DFT results

| Crystal | Space group | Theory | Remark | E_f [eV/atom] | experiment |
|---|---|---|---|---|---|
| FePtNi2 | F-43m | DFT-PBE | doubtful: it includes the strain energy of another functional's geometry | 0.26 | - |
| trigonal CaMg2Bi2 | P-3m1, no. 164 | WC | doubtful: it includes the strain energy of another functional's geometry | -0.59 | - |
| tetragonal GeSc2Se2Te2 | I-4m2, no. 119 | DFT-PBE | - | -0.95 | - |
| η-MgZn2 | - | DFT-PBE | - | -0.13 | formation enthalpy = -32.7 kJ/mol, or -0.113 eV/atom (MgZn2 type (C14), 298 K) |